Computed values

Within r²SCAN with a full core hole, an O atom (neighbours Ga at 1.86 Å (which has 4 O), Ga at 1.86 Å (4 O), Ga at 1.90 Å (4 O)) in gallium zinc oxide (amorphous, 5 Ga per 1 Zn) (quenched sample no. 7, free of defects, convolved with a 1 eV broadening function, energies calibrated on the observed peak of ZnO) (remark: not checked against measurements; a learned potential made the glass) is found to have an O K-edge XANES peak height (absolute cross section, peak 1 of 2) of 1.15 Mb and an O K-edge XAS peak cross-section (peak 2 of 2) of 1.32 Mb.

Within PBEsol ΔSCF on r²SCAN+rVV10 geometries, an O atom (bonded to C, and to Zr of the surface) of intact adsorbed W(CO)6 on hydroxylated monoclinic ZrO2(-111), with 4.5 bridging OH per nm² (coverage 0.75 per nm²) (remark: its lab check passed, but had no case like this) is found to have an O 1s BE (vs. E_vac of the adsorbate-free surface, one-point calibration to experiment) of 538.99 eV and an O 1s relative binding energy (substrate line set to zero) of 4.16 eV.

The 10 O atoms (those within 4 Å of the defect) at an O vacancy holding one H (charge -1; as H on metal; the missing O was bonded to 2 Ga and 2 Zn; nearest metals Zn at 1.3 Å, Ga at 1.9 Å, Ga at 2.4 Å, Zn at 2.5 Å and Zn at 2.9 Å) in amorphous In-Ga-Zn-O (In:Ga:Zn = 1:1:4) was studied in r²SCAN (remark: not checked against measurements; a learned potential made the glass; metals trap two of the electrons, and in HSE06 such forms are almost never as stable as charge +1; without the cell's charged background, about 0.2 eV higher per unit of positive charge), where its site-averaged initial-state O 1s CLBE shift relative to the same sites without the defect equals -0.03 eV.

The etch step HBr(g) → Br (on 1 Y) + H (on 1 O) (HBr splitting its H-Br bond, starting over Y and O) on hydroxylated bixbyite Y2O3(111), with 3.1 bridging OH per nm² (1.94 nm² cell) was studied in rev-vdW-DF2//r²SCAN+rVV10 (remark: not checked against measurements), where its energy change from the separated reactants to the product equals -2.15 eV.

An O atom (bonded to 2 Ga and 2 Zn; 3.34 Å from the defect) at an O vacancy (charge 0; the missing O was bonded to 2 Ga and 1 Zn; nearest metals Zn at 1.5 Å, Ga at 1.6 Å, Ga at 2.5 Å, Zn at 3.0 Å and Ga at 3.3 Å) in gallium zinc oxide (amorphous, 1 Ga per 1 Zn) was studied in HSE06 on r²SCAN geometries (remark: such values missed their lab check; a learned potential made the glass; the sign means little, as η is near 1), where its C_Q (e²qQ/h) of ¹⁷O equals 2.67 MHz.

Within ωB97M-V/SMD//B3LYP-D4 with no outer waters, the aqueous conversion of [Cu(C6H8N3O2)(H2O)4]⁺ (octahedral, doublet, ligand bound by 1 amine N and 1 ring N, protonated at ring N) to [Cu(C6H8N3O2)(H2O)2]⁺ (square pyramidal, doublet, ligand bound by 1 amine N, 1 carboxyl O and 1 ring N, protonated at ring N) (balanced by liquid water; ligand, in any protonation state: L-histidinate) (remark: not checked against measurements) is found to have a standard ΔG at 25 °C of -8.8 kJ/mol.

a free-standing (011) slab of polar orthorhombic (Pca21) HfO2 with 8 cation layers (polarization along c, HCl adsorbed on both sides, 3 per side per 37 Å² surface cell) was studied in r²SCAN+rVV10 (remark: not checked against measurements; it may have no barrier to the lower form; some molecules are loosely bound and turn easily; sensitive to the arrangement of H; only metastable), where its vacuum level on the side the polarization points toward minus that on the opposite side equals -0.71 eV.

Within LAK + Landauer transport, N at the (114)[1-10] Σ9 STGB of fcc Rh (interstitial impurity, 3.26 impurity atoms per nm²) (remark: the same calculation in r2SCAN missed its lab check on pure metals' clean boundaries; may not be converged) is found to have a RA_doped − RA_clean of 0.154 fΩ m², a resistance–area product (RA) of 0.554 fΩ m², an average reflection probability R of 57.0 % and a specific Landauer conductance (per unit area) of 1.029 ×10¹⁵ S/m².

Within DD-PBE0 on HSE06 geometries, B on C's site next to Be on Si's site in 4H-SiC (P63mc) (4H polytype, charge -2, spin 1/2, on the hexagonal site of Si and the quasi-cubic site of C, about Cs symmetry, nucleus: Si with 3 C at 1.89 to 1.91 Å and 1 B at 1.91 Å, 1.91 Å from the atom with the most spin, mean of 2 alike) (remark: the isotropic part lacks core polarization) is found to have a ²⁹Si Fermi contact term of 18.8 MHz and an anisotropic part b of the silicon-29 hyperfine interaction (where A∥ = a + 2b) of -1.85 MHz.

polar o-phase (Pca21) Hf0.5Zr0.5O2(001) with RuAl(110) top and bottom contacts shorted together (8 cation planes thick, ordered alloy, CsCl-type RuAl strained to fit the film, abrupt single-domain model, polarization counted from cubic fluorite, with 1 O added for each outermost cation at its top interface, polarized away from the top interface) was studied in spin-polarized r²SCAN+rVV10 on geometries relaxed without spin (remark: not checked against measurements; an electrode reconstructed; includes any change in the interface's reconstruction), where its uncorrected oxygen incorporation energy at the stoichiometric interface with respect to O2 at 0 K equals -3.63 eV per O added.

Within ωB97M-V//ωB97X-D3(BJ), the gas-phase dissociation SeCl(OSiMe3)⁺ → Se(OSiMe3)⁺ + Cl (remark: not checked against measurements) is found to have a dissociation energy at 0 K of 2.51 eV.

Within ωB97M-V/SMD//B3LYP-D4 with 12 explicit outer waters, aqueous [Ga(C8H4O4)(H2O)4]⁺ (octahedral, singlet, ligand bound by 2 carboxyl O; ligand, in any protonation state: phthalate) is found to have a net intrinsic atomic orbital charge of the outer-sphere water molecules of 0.43 e.